Calculated properties

PET-OMat-S (machine-learned potential) predicts that PtPd2NiSi4 [Pm] has a lowest zone-centre optic mode frequency (negative when imaginary) of 74.06 1/cm.
GFN1-xTB (tight binding) gives trigonal Al6PAs5 [P3m1, no. 156] a lowest zone-centre optic mode frequency (negative when imaginary) of 36.59 1/cm.
rigid-ion Morse (force field) gives orthorhombic Sn3SrBa2O9 [Cmmm, no. 65] a lowest zone-centre optic mode frequency (negative when imaginary) of 87.26 1/cm.
DFT-LDA predicts that hcp Co [P63/mmc] has a lowest zone-centre optic mode frequency (negative when imaginary) of 175.4 1/cm.
GGA-PBEsol predicts that Sn2STe [P4/mmm] has a lowest zone-centre optic mode frequency (negative when imaginary) of -102.1 1/cm.
DFT-LDA gives rhombohedral BAlAsSb [R3m, no. 160] a lowest zone-centre optic mode frequency (negative when imaginary) of 79.05 1/cm.
PET-MAD-S 1.6+D3(BJ) (machine-learned potential) predicts that wurtzite CdS [P63mc, no. 186] (ε_biax = -2.4% in the (0001) plane, all other strains zero) has a lowest zone-centre optic mode frequency (negative when imaginary) of 29.48 1/cm.
SevenNet-0 (machine-learned potential) predicts that rhombohedral SnFe2BaO6 [R3, no. 146] has a lowest zone-centre optic mode frequency (negative when imaginary) of 106.8 1/cm.
r2SCAN meta-GGA gives orthorhombic AlIn2Sb3 [Imm2, no. 44] a lowest zone-centre optic mode frequency (negative when imaginary) of 44.17 1/cm.
PBE+D3(BJ) gives trigonal Ga3InTeSe3 [P3m1, no. 156] (pressurized to 3 GPa) a lowest zone-centre optic mode frequency (negative when imaginary) of 26.90 1/cm.
GGA-PBEsol predicts that cubic CsNaGeH6 [F-43m, no. 216] has a lowest zone-centre optic mode frequency (negative when imaginary) of 115.0 1/cm.
PET-OMat-S (machine-learned potential) gives rhombohedral TiZnCO [R3m, no. 160] (+1% (10-10) biaxial strain) a lowest zone-centre optic mode frequency (negative when imaginary) of 133.4 1/cm.
SevenNet-0 (machine-learned potential) gives Al5P4As [I-4m2] a lowest zone-centre optic mode frequency (negative when imaginary) of 82.57 1/cm.
PET-MAD-S 1.6+D3(BJ) (machine-learned potential) predicts that Ta3SeI7 [P63mc] (at 2 GPa) has a lowest zone-centre optic mode frequency (negative when imaginary) of 22.34 1/cm.
GGA-PBE gives ScGaO3 [R3c] a lowest zone-centre optic mode frequency (negative when imaginary) of 156.3 1/cm.
vdW-DF-cx gives a sheet of SnO (+1% biaxial strain in its plane) a lowest zone-centre optic mode frequency (negative when imaginary) of 94.02 1/cm.